Simulation summary

Compound & Space group & Case & Method & Mean outward shift of the defect site's first shell of neighbours [Å] & Largest shift of a host atom [Å] \\
\hline
Hf6ZrCN6 & R3m & neutral N vacancy (site 6 of 6), 42-atom cell & DFT (r2SCAN) & 0.028 & 0.044 \\
Y$_{2}$Pt$_{3}$PdGe$_{4}$ & P$\bar{4}$m2 & neutral Pt vacancy (V$_\text{Pt}$) (4-fold site), 30-atom simulation cell & DFT (r2SCAN) & -0.112 & 0.114 \\
Ge7S3Se2Te2 & Cm & neutral Se-on-Ge antisite (site 5 of 7), 42-atom cell & DFT-PBEsol & 0.186 & 0.893 \\
Ti$_{5}$TaC$_{5}$ & P$\bar{1}$ & neutral Ta-on-Ti antisite (Ta$_\text{Ti}$) (site 2 of 3), 33-atom simulation cell & DFT (r2SCAN) & 0.015 & 0.021 \\